Calculated properties

compound & space group & system & theory & result \\
\hline
Co2MnSn & Fm-3m & Co 2p core level, reference: CoTe2, in space group 164 & r2SCAN & binding energy EB (EF = 0) 777.79 eV; core-level shift -0.27 eV; core-level shift excluding final-state screening -0.16 eV; screening contribution to ΔEB -0.11 eV \\
β′-AgZn & Pm-3m, #221 & Zn 2p XPS peak, reference: zinc, in space group 194 & r2SCAN & binding energy EB (EF = 0) 1021.84 eV; core-level shift 0.04 eV; core-level shift excluding final-state screening -0.16 eV; screening contribution to ΔEB 0.20 eV \\
G-phase Zr6Co7Al16 & - & Co 2p XPS peak, reference: CoTe2, in space group 164 & r2SCAN & binding energy EB (EF = 0) 778.07 eV; core-level shift 0.01 eV; core-level shift excluding final-state screening 0.32 eV; screening contribution to ΔEB -0.31 eV \\
CoGa3 & P4_2/mnm, #136 & Co 2p XPS peak, reference: CoTe2, in space group 164 & r2SCAN & binding energy EB (EF = 0) 778.52 eV; core-level shift 0.46 eV; core-level shift excluding final-state screening 0.53 eV; screening contribution to ΔEB -0.06 eV \\
m-tantalum trisulfide & - & Ta 4f XPS peak, reference: tantalum, in space group 229 & r2SCAN & binding energy EB (EF = 0) 24.05 eV; core-level shift 2.45 eV; core-level shift excluding final-state screening 2.42 eV; screening contribution to ΔEB 0.03 eV \\
SrPdPtSi2 & I-4m2 & Si 2p3/2 core level & HSE06 & binding energy EB (EF = 0) 99.23 eV \\
Cr2GaC (chromium gallium carbide) & P6_3/mmc, #194 & C 1s XPS peak, reference: graphite, in space group 194 & r2SCAN & binding energy EB (EF = 0) 282.41 eV; core-level shift -1.99 eV; core-level shift excluding final-state screening -0.74 eV; screening contribution to ΔEB -1.24 eV \\
Ag3SbSe4 & I-42m & Sb 3d core level, reference: antimony, in space group 166 & r2SCAN & binding energy EB (EF = 0) 529.34 eV; core-level shift 1.14 eV; core-level shift excluding final-state screening 0.71 eV; screening contribution to ΔEB 0.43 eV \\